First-principles data

Calculations on monoclinic Y₅Al₄ in P2₁/c, No. 14 with r²SCAN yield a mean atomic volume of 26.5 Å^3/atom.
With r²SCAN, we obtain for Ra2MgB6O12 in R-3 an E_hull of 0.0 meV atom⁻¹, a cohesion energy of 6.45 eV atom⁻¹, a density ρ of 4.86 g/cm3 and a spin-orbit-corrected formation energy per atom of -2.837 eV atom⁻¹.
With r2SCAN+rVV10, we obtain for triclinic C₁₈H₂₆N₄NiO₄ in P1̄, No. 2 an E_hull of 142 meV atom⁻¹, a cohesion energy of 4.68 eV atom⁻¹ and a density ρ of 1.52 g/cm3.
With r2SCAN+rVV10, we obtain for monoclinic ReSbOF₉ in P2₁/c, No. 14 a total magnetic moment per atom of 0.00 μB per atom.